First-principles data

SiBr₃CH₃ on Si-terminated C54-TiSi₂(111) was studied in detailed balance with unit sticking on r2SCAN+rVV10//rev-vdW-DF2 (remark: the same calculation in rev-vdW-DF2 missed its lab check on binding energies), where its log10(k_des/s⁻¹) at 200 °C equals 12.4, its log10(k_des/s⁻¹) at 300 °C equals 13.1 and its log10(k_des/s⁻¹) at 400 °C equals 13.6. adsorbed cyclo-CH₂CH₂CH₂CH₂CH₂ on the (211) surface of rhodium was studied in detailed balance with unit sticking on rev-vdW-DF2 (remark: this method missed its lab check on binding energies), where its log10(k_des/s⁻¹) at 200 °C equals 8.8, its log10(k_des/s⁻¹) at 300 °C equals 10.1 and its log10(k_des/s⁻¹) at 400 °C equals 11.0.